Calculated properties

* Pca2_1 ZrO$_2$:(Al,Ce) with 6.25% Al and 3.12% Ce on the cation sublattice and 1.56% charge-compensating V_O on the O sublattice, fully relaxed, one Zr$_{29}$Al$_2$CeO$_{63}$ SQS, uniform shift-across (SA) switching path through Pbcm, O passing through the cation planes: LDA (remark: not checked against measurements) switching barrier 127.7 meV per formula unit, energy of the reversed state relative to the start, with the dopants left in place 22.0 meV per formula unit, spontaneous polarization (half the charge switched along c) 76.3 μC/cm²
* molybdenum (Mo) [Im$\bar{3}$m], C–C interstitial–interstitial complex, 108-site cell, pair separation 2.86 Å, 2 common host neighbours, 6 Mo neighbours for each C: r²SCAN change in the relaxation volume on pairing -0.8 Å³, largest displacement of a host atom 0.43 Å, Bader charge of C -1.47 e, shortest C-Mo distance 1.97 Å
* Sn_6/α-Al$_2$O$_3$(0001) (clean surface), not reacted with the substrate: rev-vdW-DF2 (remark: the same calculation in r2SCAN+rVV10 missed its lab check; the flat form isn't level) energy of the heaped or upright form less the flat-lying form -0.31 eV
* hafnium orthosilicate (HfSiO$_4$) [I4$_1$/amd], Mo$_\text{Si}$, μ$_i$ = μ$_i$(pure element) for every species: HSE (remark: a hybrid suits this metal reservoir poorly; not checked against measurements) formation energy with Fermi level in mid gap 5.64 eV, most stable charge with Fermi level in mid gap 1 e, formation energy with Fermi level at valence band top (charge +2) -0.78 eV, formation energy with Fermi level at valence band top (charge +1) 2.04 eV, formation energy with Fermi level at valence band top (charge 0) 5.72 eV, formation energy with Fermi level at valence band top (charge -1) 10.87 eV
* gas-phase reaction GeMe3(iPr) → GeMe3 + iPr: a collision-limit estimate on ωB97M-V//PBE0-D3(BJ) (remark: not checked against measurements) log10 of an upper bound on the high-pressure rate constant in s⁻¹ (200 °C) -13.9, log10 of an upper bound on the high-pressure rate constant in s⁻¹ (300 °C) -8.1, log10 of an upper bound on the high-pressure rate constant in s⁻¹ (400 °C) -4.0
* CCCCC adsorbed on Al/Co-terminated CoAl(110): rev-vdW-DF2 net Bader charge on the adsorbate -2.44 e, work function change on adsorption (one adsorbate per 0.91 nm²) 0.11 eV, highest harmonic wavenumber of the adsorbate 1623 cm-1
* the reaction Al(CH3CH(CH2)CH3)F2* → Al(CH3CH(CH2)CH3)F* + F* on Al-terminated RuAl(100): harmonic transition-state theory on rev-vdW-DF2 (remark: this method missed its lab check on barriers) log10 of the forward rate constant in s⁻¹ (200 °C) 1.8, log10 of the forward rate constant in s⁻¹ (300 °C) 3.7, log10 of the forward rate constant in s⁻¹ (400 °C) 5.1, log10 of the backward rate constant in s⁻¹ (300 °C, per site at unit coverages) 10.3, log10 of the reaction probability per collision from the gas (300 °C) 0.0
* alpha-quartz silicon dioxide, (F$_\text{O}$ + As$_\text{Si}$) complex, charge -1, spin 1/2, about C1 symmetry, nucleus: O with 2 Si at 1.60 to 1.61 Å, 3.45 Å from the atom with the most spin: HSE (remark: this charge is never the stable one) principal ¹⁷O hyperfine value (smallest in size) -8.11 MHz, principal ¹⁷O hyperfine value (middle in size) -8.15 MHz, principal ¹⁷O hyperfine value (largest in size) -10.9 MHz, core-polarization part of the isotropic ¹⁷O hyperfine coupling 0.41 MHz
* aqueous conversion of [Bi(NH3)(H2O)7]³⁺ (dodecahedral, singlet) to [Bi(NH3)(H2O)6]³⁺ (pentagonal bipyramidal, singlet), reaction balanced with liquid water: PBE0-D3(BJ)/SMD//B3LYP-D4 with no outer waters (remark: not checked against measurements) standard Gibbs energy change at 25 °C 5.2 kJ/mol
* CuAu-I ordered InGaAs$_2$, Li interstitial migration, an ordered alloy, path: the lowest for long-range travel within one plane, charge +1: GGA-PBEsol (remark: a rival form or path lies close; not checked against measurements) lowest principal value of the saddle's elastic dipole less the ground state's orientation average (positive if it expands the crystal) -0.5 eV, middle principal value of the saddle's elastic dipole less the ground state's orientation average (positive if it expands the crystal) 1.1 eV, highest principal value of the saddle's elastic dipole less the ground state's orientation average (positive if it expands the crystal) 2.0 eV
* a-SiOC (9 at.% C, H-free, Si$_{42}$C$_{10}$O$_{64}$ supercell), reaction Si-C + HF → Si-F + H-C of one molecule with one Si-C bond, r(Si–C) = 2.05 Å, one bond selected for low E$_{TS}$, attacked Si CN = 2 (O) + 2 (C), leaving C CN = 4 (Si), θ(Si–C–Si) = 100°/101°/113° to this bond: rev-vdW-DF2 on r2SCAN+rVV10 geometries (remark: not checked against measurements; the glass is a bond-switching model) energy of the molecule beside the bond before it reacts (relative to the free gas and the empty glass) -0.37 eV
* isolated slab with 5 metal-atom layers built from bulk ferroelectric Pca21 HfO$_2$ in the (111) orientation, c as the polar axis, uptake of 4 H$_2$O per surface in a 45 Å² cell: r2SCAN+rVV10 (remark: this method missed its lab check; includes the effect of the field from its faces' net charge) energy change from the bare film (per H2O taken up, negative if favorable) -1.338 eV
* excess oxygen atom in a-Ti$_{35}$Al$_{15}$N$_{50}$, mean over cells, most stable site half filled in equilibrium with ideal triplet O2 gas: r²SCAN (remark: not checked against measurements; a most stable site has a host atom moved to another place, and a lower one may have been missed; a learned potential made the glass) log10 of the gas pressure in bar (25 °C) -168.3, log10 of the gas pressure in bar (100 °C) -132.5, log10 of the gas pressure in bar (400 °C) -69.3
* tetragonal BTO, Ru$_\text{Ba}$: r2SCAN with HSE06 band edges (remark: the perfect host is probably unstable at 0 K; less sure for a partly filled d or f shell; a charge may not be stable; an unsure finite-size correction; the carriers may be the host's own; the host's gap is unsure) transition level above valence band (+6/+4) 0.23 eV, transition level below conduction band (+6/+4) 3.07 eV
* CH$_3$NC_ads → CH$_3$N_ads + C$_{ads}$ on TiSi$_2$(021) (C49 phase, Si surface termination, Miller indices for a < c < b): harmonic transition-state theory on RPBE//rev-vdW-DF2 log10 of the forward rate constant in s⁻¹ (200 °C) 4.9, log10 of the forward rate constant in s⁻¹ (300 °C) 6.4, log10 of the forward rate constant in s⁻¹ (400 °C) 7.4, log10 of the backward rate constant in s⁻¹ (300 °C, per site at unit coverages) -3.3
* gas-phase dissociative ionization e⁻ + nPrCHO → CH2CHO + C2H5⁺ + 2 e⁻, parent molecule: butanal: PBE0-D3(BJ)//ωB97X-D3(BJ) thermochemical threshold energy at 0 K 11.49 eV